| Crystal | Symmetry | Case | Functional | Remark | Top optical phonon [cm-1] |
|---|---|---|---|---|---|
| Au2CdSiSe3Te | Cm | - | DFT-HSE06 | without LO-TO splitting | 404 |
| NbMo₃ | P4/mmm | - | PET-OMAD-S (machine-learned potential) | without LO-TO splitting | 261 |
| SnWS₃Se | P3m1 | - | rev-vdW-DF2 | without LO-TO splitting | 342 |
| Mg₄SeTe₃ | R3m | in the Mg₄STe₃ lattice | DFT-PBEsol | without LO-TO splitting | 314 |
| KHI₂ | I4/mcm | -1.5% (001) biaxial strain | DFT-HSE06 | without LO-TO splitting | 701 |
| ScZrRh₂ | P4/mmm | - | MACE-MPA-0 (machine-learned potential) | without LO-TO splitting | 233 |
| HfIr₃ | Pm3̄m | - | DFT (LDA) | without LO-TO splitting | 181 |
| gamma''-NbNi₃ | I4/mmm | +1% axial strain in the [110] direction | DFT-r2SCAN | without LO-TO splitting | 246 |